DFT results

| Compound | Theory | Shortest distance across [Å] | Interface dipole [eV] |
|---|---|---|---|
| P63/mmc Pt2Si3(0001) on C2/m Al2O3(100) | r2SCAN+rVV10 | 2.64 | 0.51 |
| TaN(10-10) (P-62m) deposited on Sc2Si2O7(110) | r2SCAN+rVV10 | 2.00 | 0.10 |
| Fe(110) deposited on CdSnAs2(110) | r2SCAN+rVV10 | 2.33 | 0.56 |
| Pm-3m FeNi3(110) on Pnma LaLuO3(001) | r2SCAN+rVV10 | 1.94 | 1.90 |
| NdCd(110) deposited on SrZn2As2(0001) | r2SCAN+rVV10 | 2.63 | -0.99 |
| Pt3Si(10-1) deposited on MgS(100) | r2SCAN+rVV10 | 2.21 | 1.20 |
| NiSb(10-11) deposited on Sr2In2O5(100) | r2SCAN+rVV10 | 1.82 | -0.13 |
| TiB2(10-11) deposited on CdCN2(01-12) | r2SCAN+rVV10 | 1.52 | 0.80 |